compound & space group & theory & result \\
\hline
orthorhombic CoO$_{8}$SbSr$_{4}$ & No. 65 & r²SCAN+U shifted to the HSE06 gap & RI (long-wavelength limit) 1.93; electronic dielectric constant 3.74; optical constant n at 589 nm 1.99; birefringence in the long-wavelength limit 0.135; birefringence Δn at 589 nm 0.175; Abbe value 20 \\
monoclinic BiSbTe$_{4}$Tl$_{2}$ & No. 10 & r²SCAN+rVV10 shifted to the HSE06 gap & RI (long-wavelength limit) 5.12; electronic dielectric constant 26.2; optical constant n at 589 nm 6.95; birefringence in the long-wavelength limit 0.050; birefringence Δn at 589 nm 0.261; direct absorption edge (α = 1 μm⁻¹) 0.90 eV \\
trigonal ordered In$_{0.5}$Al$_{0.5}$WO$_{4}$ & No. 164 & r²SCAN+U shifted to the HSE06 gap & RI (long-wavelength limit) 1.93; electronic dielectric constant 3.71; optical constant n at 589 nm 1.98; birefringence in the long-wavelength limit 0.034; birefringence Δn at 589 nm 0.031; Abbe value 26 \\
monoclinic F$_{8}$La$_{2}$Pb & No. 12 & r²SCAN shifted to the HSE06 gap & RI (long-wavelength limit) 1.69; electronic dielectric constant 2.87; optical constant n at 589 nm 1.71; birefringence in the long-wavelength limit 0.029; birefringence Δn at 589 nm 0.029; Abbe value 59 \\